Relaxed structures from a DFT study of these cases:
- the sublimation Bi2(Et)4(s) → Bi2(Et)4(g); molecular crystal
- the sublimation 1/2 Bi2(Et)4(s) → BiC4H10(g); molecular crystal
- gaseous Bi2(Et)4 in the saturated vapor over solid Bi2(Et)4; molecular crystal
- gaseous BiC4H10 in the saturated vapor over solid Bi2(Et)4; molecular crystal
- gaseous BiC4H10, the monomer of Bi2(Et)4

They can include metastable forms, forms that only their symmetry keeps from distorting, and reference structures, such as a clean host or a free molecule. Many lattices were held, and may come from another functional.

The crystal (BiC4H10), relaxed in rev-vdW-DF2 with the lattice free:
{"group": "P2_1/c", "cell": {"a": 9.418, "b": 7.164, "c": 9.68, "beta": 112.98}, "sites": [["Bi", "4e", 0.4424, 0.5816, 0.6134], ["C", "4e", 0.1324, 0.1165, 0.8714], ["C", "4e", 0.1687, 0.6217, 0.9987], ["C", "4e", 0.2247, 0.1048, 0.0397], ["C", "4e", 0.3042, 0.6777, 0.9593], ["H", "4e", 0.0242, 0.196, 0.8446], ["H", "4e", 0.0851, 0.7365, 0.9792], ["H", "4e", 0.0994, 0.5224, 0.3199], ["H", "4e", 0.1048, 0.5025, 0.9303], ["H", "4e", 0.1566, 0.0449, 0.0993], ["H", "4e", 0.198, 0.1867, 0.8135], ["H", "4e", 0.2068, 0.5796, 0.1174], ["H", "4e", 0.2668, 0.2424, 0.0894], ["H", "4e", 0.2672, 0.7247, 0.8422], ["H", "4e", 0.387, 0.5625, 0.977]]}

A free molecule (2 Bi, 8 C and 20 H atoms), relaxed in rev-vdW-DF2:
30
pbc="F F F"
H 1.376 1.029 1.88
H 1.129 2.644 2.577
H 2.034 2.458 1.063
H 1.375 3.588 -2.791
H 3.076 3.533 -2.285
H 1.801 3.812 -1.083
H -2.313 -1.354 -1.776
H -2.753 -3.047 -2.083
H -2.654 -2.444 -0.419
H -0.253 -3.169 2.751
H -1.922 -2.702 3.136
H -1.553 -3.484 1.586
H -0.339 3.282 0.601
H -0.994 1.841 1.404
H 2.604 1.388 -0.967
H 2.172 1.169 -2.678
H -0.58 -3.811 -1
H -0.24 -2.719 -2.357
H -1.861 -0.969 1.254
H -0.55 -0.661 2.418
Bi -0.213 1.135 -1.193
Bi 0.639 -1.502 0.013
C 1.167 2.081 1.627
C 2.052 3.242 -1.993
C -2.18 -2.384 -1.411
C -1.178 -2.754 2.321
C -0.129 2.229 0.844
C 1.937 1.74 -1.767
C -0.712 -2.78 -1.364
C -0.942 -1.387 1.69

A free molecule (2 Bi, 8 C and 20 H atoms), relaxed in rev-vdW-DF2:
30
pbc="F F F"
H -0.892 -2.534 -3.414
H 0.016 -3.937 -2.818
H 0.883 -2.528 -3.462
H -2.212 2.34 -2.517
H -2.753 1.835 -0.903
H -3.809 1.595 -2.31
H 1.805 2.353 0.155
H 2.124 3.499 1.475
H 2.417 1.767 1.713
H 0.686 -1.022 4.126
H 2.418 -1.263 3.815
H 1.719 0.366 3.732
H 0.95 -2.515 -0.91
H -0.833 -2.505 -0.87
H -2.165 -0.106 -3.256
H -2.667 -0.604 -1.62
H 0.231 2.473 2.829
H -0.38 3.044 1.264
H 2.067 -0.559 1.379
H 1.031 -1.951 1.777
Bi 0.068 0.086 -1.556
Bi -0.656 0.256 1.366
C 0.012 -2.834 -2.861
C -2.76 1.555 -1.97
C 1.733 2.492 1.245
C 1.528 -0.693 3.495
C 0.047 -2.22 -1.466
C -2.148 0.178 -2.193
C 0.304 2.326 1.74
C 1.235 -0.896 2.014

A free molecule (1 Bi, 4 C and 10 H atoms, net moment 1 μB), relaxed in rev-vdW-DF2:
15
pbc="F F F"
H 1.846 1.938 0.121
H 0.824 2.34 1.517
H 0.095 1.657 0.051
H -1.772 -2.004 -0.138
H -2.583 -0.753 -1.104
H -1.606 -0.294 0.304
H 0.31 -0.142 1.846
H 2.062 0.145 1.926
H -0.306 0.138 -1.847
H -0.481 -1.572 -2.297
Bi 1.537 -1.387 -0.361
C 0.977 1.603 0.709
C -1.658 -0.989 -0.549
C 1.182 0.199 1.267
C -0.429 -0.879 -1.444

A free molecule (1 Bi, 4 C and 10 H atoms, net moment 1 μB), relaxed in rev-vdW-DF2:
15
pbc="F F F"
H 2.046 0.504 2.76
H 1.981 2.248 2.436
H 2.951 1.187 1.394
H -0.939 -1.922 -2.736
H -2.62 -1.43 -2.45
H -1.843 -2.605 -1.37
H 0.755 1.785 0.238
H -0.151 1.101 1.606
H -1.911 -0.306 -0.263
H -1.005 0.378 -1.631
Bi 0.79 -1.011 0.017
C 2.005 1.254 1.955
C -1.67 -1.683 -1.947
C 0.797 1.042 1.049
C -1.187 -0.544 -1.058
